Calculated properties

BiGa$_2$S$_4$ (P4/nnc), $\mathrm{F_{S}}$ center, under the most favorable growth conditions for the defect
functional: r²SCAN with HSE06 band edges
remark: further charges may be stable
ΔH$_f$ (E$_F$ = E$_{VBM}$ + E$_g$/2): 0.94 eV